{"compound": "Tl2Cu2GeTe4", "space_group": "Fmm2, no. 42", "system": "(110) slab, 4.1 Å film", "method": "r²SCAN", "ionization energy [eV]": 5.08}
{"compound": "Pb3SeTe2", "space_group": "C2/c, no. 15", "system": "(010) slab, 20.2 Å film", "method": "mBEEF", "ionization energy [eV]": 4.87}
{"compound": "InAlCl6", "system": "nanosheet", "method": "BLYP", "ionization energy [eV]": 7.63}
{"compound": "Cs2Ga2As2O", "system": "(110)-oriented slab, about 8 Å thick (on the ordered crystal's own axes)", "method": "PBEsol", "ionization energy [eV]": 3.11}